compound & symmetry & system & functional & quadrupole coupling eQVzz/h of ⁶⁹Ga [MHz] & field-gradient asymmetry η & net spin on the atom (in its Voronoi cell) [electrons] & net d spin on the atom (in its PAW sphere) [electrons] \\
\hline
wurtzite GaN & P63mc & vacancy of Ga, charge -1, spin 1, about Cs symmetry, nucleus: Ga with 4 N at 1.86 to 1.98 Å, 3.85 Å from the atom with the most spin, mean of 2 alike & HSE06 & -27.9 & 0.05 & 0.000 & 0.001 \\